Calculated properties

gaseous SiBrI, name: bromoiodosilylene; G0W0@ωB97X-D3(BJ)//ωB97X-D3(BJ); electron binding energy of occupied level 1, numbered downward from the highest with degenerate levels taken together: 9.4 eV; electron binding energy of occupied level 2, numbered downward from the highest with degenerate levels taken together: 10.0 eV; electron binding energy of occupied level 3, numbered downward from the highest with degenerate levels taken together: 10.3 eV; electron binding energy of occupied level 4, numbered downward from the highest with degenerate levels taken together: 11.8 eV; electron binding energy of occupied level 5, numbered downward from the highest with degenerate levels taken together: 12.5 eV; electron binding energy of occupied level 6, numbered downward from the highest with degenerate levels taken together: 16.1 eV
gaseous PhCOOH, name: benzoic acid; G0W0@ωB97X-D3(BJ)//ωB97X-D3(BJ); electron binding energy of occupied level 1, numbered downward from the highest with degenerate levels taken together: 9.6 eV; electron binding energy of occupied level 2, numbered downward from the highest with degenerate levels taken together: 10.8 eV; electron binding energy of occupied level 3, numbered downward from the highest with degenerate levels taken together: 12.0 eV; electron binding energy of occupied level 4, numbered downward from the highest with degenerate levels taken together: 12.6 eV; electron binding energy of occupied level 5, numbered downward from the highest with degenerate levels taken together: 12.9 eV; electron binding energy of occupied level 6, numbered downward from the highest with degenerate levels taken together: 13.0 eV
gaseous MgFCl, name: chlorofluoromagnesium; G0W0@ωB97X-D3(BJ)//ωB97X-D3(BJ); electron binding energy of occupied level 1, numbered downward from the highest with degenerate levels taken together: 11.9 eV
gaseous Ti(vinyl)(OMe)3, name: trimethoxo(vinyl)titanium; G0W0@ωB97X-D3(BJ)//ωB97X-D3(BJ) (remark: not checked against measurements); electron binding energy of occupied level 1, numbered downward from the highest with degenerate levels taken together: 9.5 eV; electron binding energy of occupied level 2, numbered downward from the highest with degenerate levels taken together: 9.5 eV; electron binding energy of occupied level 3, numbered downward from the highest with degenerate levels taken together: 10.5 eV; electron binding energy of occupied level 4, numbered downward from the highest with degenerate levels taken together: 10.8 eV; electron binding energy of occupied level 5, numbered downward from the highest with degenerate levels taken together: 11.3 eV; electron binding energy of occupied level 6, numbered downward from the highest with degenerate levels taken together: 13.3 eV
gaseous RuH2(CO)3, name: tricarbonyldihydridoruthenium; G0W0@ωB97X-D3(BJ)//ωB97X-D3(BJ) (remark: not checked against measurements); electron binding energy of occupied level 1, numbered downward from the highest with degenerate levels taken together: 9.3 eV; electron binding energy of occupied level 2, numbered downward from the highest with degenerate levels taken together: 9.6 eV; electron binding energy of occupied level 3, numbered downward from the highest with degenerate levels taken together: 9.9 eV; electron binding energy of occupied level 4, numbered downward from the highest with degenerate levels taken together: 10.6 eV; electron binding energy of occupied level 5, numbered downward from the highest with degenerate levels taken together: 12.2 eV; electron binding energy of occupied level 6, numbered downward from the highest with degenerate levels taken together: 14.6 eV
gaseous CH2Cl, name: chloromethyl radical; G0W0@ωB97X-D3(BJ)//ωB97X-D3(BJ) (remark: not checked against measurements); electron binding energy of occupied level 1, numbered downward from the highest with degenerate levels taken together: 8.9 eV; electron binding energy of occupied level 2, numbered downward from the highest with degenerate levels taken together: 11.9 eV; electron binding energy of occupied level 3, numbered downward from the highest with degenerate levels taken together: 12.7 eV; electron binding energy of occupied level 4, numbered downward from the highest with degenerate levels taken together: 13.7 eV; electron binding energy of occupied level 5, numbered downward from the highest with degenerate levels taken together: 15.4 eV; electron binding energy of occupied level 6, numbered downward from the highest with degenerate levels taken together: 16.5 eV
gaseous VI, name: vanadium monoiodide; G0W0@ωB97X-D3(BJ)//ωB97X-D3(BJ) (remark: not checked against measurements); electron binding energy of occupied level 1, numbered downward from the highest with degenerate levels taken together: 7.4 eV; electron binding energy of occupied level 2, numbered downward from the highest with degenerate levels taken together: 8.1 eV; electron binding energy of occupied level 3, numbered downward from the highest with degenerate levels taken together: 9.0 eV; electron binding energy of occupied level 4, numbered downward from the highest with degenerate levels taken together: 9.3 eV; electron binding energy of occupied level 5, numbered downward from the highest with degenerate levels taken together: 9.6 eV; electron binding energy of occupied level 6, numbered downward from the highest with degenerate levels taken together: 9.9 eV
gaseous Nb(SiMe3)Cl4, name: tetrachloro(trimethylsilyl)niobium; G0W0@ωB97X-D3(BJ)//ωB97X-D3(BJ) (remark: not checked against measurements); electron binding energy of occupied level 1, numbered downward from the highest with degenerate levels taken together: 9.0 eV; electron binding energy of occupied level 2, numbered downward from the highest with degenerate levels taken together: 11.0 eV; electron binding energy of occupied level 3, numbered downward from the highest with degenerate levels taken together: 11.2 eV; electron binding energy of occupied level 4, numbered downward from the highest with degenerate levels taken together: 11.4 eV; electron binding energy of occupied level 5, numbered downward from the highest with degenerate levels taken together: 11.5 eV; electron binding energy of occupied level 6, numbered downward from the highest with degenerate levels taken together: 11.8 eV